- V7Mo2 in C2/m, (100) surface, 9.0 Å film: SCAN+rVV10 work function φ 3.95 eV
- La3Ga3Al in P-1: HISS average DOS within approximately ±0.4 eV of the Fermi level 0.419 states/eV per atom
- BaSrPtSi in R3m, (11-20) surface, 4.3 Å film: PBEsol work function φ 2.69 eV
- SrCaPI in R3m, neutral Sr vacancy, 28-atom cell, from the pure elements: HSE06 (remark: doubtful: it includes the strain energy of another functional's geometry) defect formation energy 5.03 eV
- HfGe2 in C2/c, Sn substituting for Ge (8-fold site), 1 in 20: r2SCAN+D3(BJ)-ATM average DOS within approximately ±0.4 eV of the Fermi level 0.269 states/eV per atom
- WPt12Al3 in P4/mmm, Hg on the Al site (Hg_Al) (site 1 of 2), 1 of 6 replaced: SevenNet-0 (machine-learned potential) energy of substitution 3.22 eV
- Ta3WMo in C2/m, (110) surface plane, d_slab = 8.6 Å: HSE06 (remark: doubtful: it includes the strain energy of another functional's geometry) surface energy per unit area 3.34 J/m^2
- Cd2ZnS3 in P6_3mc: HSE06 V/N 23.6 A^3/atom